| Formula | System | Method | Remark | Desorption energy of the volatile product [eV] |
|---|---|---|---|---|
| amorphous SiO2 with 4.1 OH per nm² | reaction O-H* + O-Mn(EtCp)* → (O)2Mn* + EtCpH (later ligand exchange; following O-H* + Mn(EtCp)2 → O-Mn(EtCp)* + EtCpH; the grafted Mn is bonded to one O and one OH of the surface), 1.45 nm² cell | RPBE//r²SCAN+rVV10 | not checked against measurements; one patch of a glass that a learned potential made; the reference surface isn't in its lowest form | 0.07 |